Ni2ZrTiO6 (R3) by PBEsol+U (remark: doubtful: it includes the strain energy of another functional's geometry) => mixing energy relative to NiTiO3 and NiZrO3 in the R-3 structure -1.360 meV atom⁻¹